First-principles data

Calculations on sulfur substituting for oxygen (S<sub>O</sub>) in zircon (ZrSiO<sub>4</sub>) with DD-RSH-CAM (remark: this charge state isn't settled) yield a nearest-neighbour S–Zr distance, charge state -2 of 2.36 angstrom and a S off-site displacement, q = -2 of 0.22 angstrom.